We ran transition-state theory on r²SCAN+rVV10 on the reaction O-H* + Ru(acac)3 → O-Ru(acac)2* + Hacac (Ru(acac)3 = tris(acetylacetonato)ruthenium) at a full inhibitor layer of bis(dimethylamino)dimethylsilane (bound by SiMe2(NMe2)2 + H* → SiC4H12N* + C2H7N; 2.1 per nm²), less one molecule per cell, on amorphous SiO2 surface with an OH density of 4.1 nm⁻² (1.45 nm² cell, gas at 10 Pa) (remark: not checked against measurements; one patch of a glass that a learned potential made; the reference layer relaxed to a lower form; the slab has a lower form; with estimated vibrations) and found that its log10(k_des/s⁻¹) of the gaseous product at 250 °C is 8.4 and its lg of the reactive collision probability at the surface at 250 °C is -10.7.
We ran rev-vdW-DF2//r²SCAN+rVV10 on the reaction O-H* + Y(MeCp)3 → O-Y(MeCp)2* + MeCpH (Y(MeCp)3 = tris(methylcyclopentadienyl)yttrium) on amorphous HfO2 surface with an OH density of 6.7 nm⁻² (1.19 nm² cell) (remark: not checked against measurements; one patch of a glass that a learned potential made) and found that its overall energy change of reaction from isolated reactants to isolated products is -1.62 eV.